DFT results

r2SCAN meta-GGA gives Cr replacing Mn (Cr_Mn) in rhombohedral MnFe4Co3 (space group R-3m) (sublattice concentration 1/4) a density of states within about 0.4 eV of the Fermi level of 0.448 states/eV per atom, a spin polarisation near the Fermi level of -7.59 %, a net spin moment of the cell of 73.3 μB and a largest spin moment on one atom of 3.303 μB.
optB88-vdW predicts that tetragonal Ti3NbMoAl3 (space group P4mm) has a density of states within about 0.4 eV of the Fermi level of 1.009 states/eV per atom.
r2SCAN meta-GGA predicts that neutral Br on the Sb site (Br_Sb) in hexagonal La5Sb3Br (space group P6_3/mcm) (simulation box of 36 atoms) has a density of states within about 0.4 eV of the Fermi level of 0.729 states/eV per atom.
SOGGA gives rhombohedral Hf4Zr3Ti3Cu2 (space group R-3m) a density of states within about 0.4 eV of the Fermi level of 1.333 states/eV per atom.
GGA-PBEsol predicts that cubic SrPdAg4 (space group F-43m) (remark: doubtful: the average over energy may be far from the value at the Fermi level itself, and can even change the other way) has a density of states within about 0.4 eV of the Fermi level of 0.292 states/eV per atom.
HISS predicts that Mg replacing In (Mg_In) in monoclinic Au3InBi2 (space group C2/m) (sublattice concentration 1/6) (remark: doubtful) has a density of states within about 0.4 eV of the Fermi level of 0.281 states/eV per atom.
r2SCAN meta-GGA predicts that neutral C on the N site (C_N) (site 3 of 3) in orthorhombic Zr4VC2N3 (space group Imm2) (simulation box of 30 atoms) has a density of states within about 0.4 eV of the Fermi level of 0.379 states/eV per atom.
HSE06 hybrid DFT predicts that Ga replacing Sn (Ga_Sn) in monoclinic Pd6SnTe2 (space group Cm) (sublattice concentration 1/4) has a density of states within about 0.4 eV of the Fermi level of 0.314 states/eV per atom.